DFT results

thermal Ir ALD process (precursor: Ir(CH2CHCHCH2)(C5H5), reactant: CH3OH, substrate: Ir(211)), doses: 10 Pa for 2 s then 100 Pa for 10 s, with 5 s purges by a mean-field microkinetic model on RPBE//rev-vdW-DF2 (worse than guessing on published processes) (remark: this model missed its lab check; every site acts as a step edge in the model; the precursor already loosens a ligand as it lands; the model has no sink for the precursor's carbon, so any that stays limits growth; no growth of Ir, with solid C favoured; that may be false, as this functional puts deposition too far uphill) -> net number of Ir atoms deposited per unit area per cycle at 100 °C 0.00 atoms/nm², net number of Ir atoms deposited per unit area per cycle at 200 °C 0.00 atoms/nm², net number of Ir atoms deposited per unit area per cycle at 300 °C 0.00 atoms/nm², net number of Ir atoms deposited per unit area per cycle at 400 °C 0.00 atoms/nm²
thermal ALD of IrSi on Si-terminated IrSi(011) (b < a < c setting) using CpIr(C2H4)2 followed by SiH4, doses: 10 Pa for 2 s then 100 Pa for 10 s, with 5 s purges by a mean-field microkinetic model on rev-vdW-DF2 (worse than guessing on published processes) (remark: this model missed its lab check; growth from the precursor alone may be false; the model has no sink for the precursor's carbon, so any that stays limits growth; no growth of IrSi, with solid SiC favoured; that may be false, as this functional puts deposition too far uphill) -> net number of Ir atoms deposited per unit area per cycle at 100 °C 0.00 atoms/nm², net number of Si atoms deposited per unit area per cycle at 100 °C 0.00 atoms/nm²